Compound	Space group	Theory	Remark	Alloy formation enthalpy from the Pc parent compounds GaAlGeO5 and GaAlSiO5 [meV/atom]
Al2Ga2SiGeO10	P1	PBE+D3(BJ)	doubtful: it includes the strain energy of another functional's geometry	2.406